Computed values

| Formula | Symmetry | Method | Energy of formation [eV/atom] | measured |
|---|---|---|---|---|
| orthorhombic AuCu5 | Cmmm | DFT-r2SCAN | -0.02 | - |
| AgCl | R3m | PET-MAD-S 1.6 (machine-learned potential) | -0.59 | AgCl (Fm-3m): formation enthalpy = -127.07 kJ/mol, or -0.65849 eV/atom (298.15 K) |
| cubic Mo3Pd2N | P4132 | DFT-PBEsol | -0.32 | - |
| orthorhombic Nb2PdPtGe2 | Pmc21 | DFT-r2SCAN | -0.56 | - |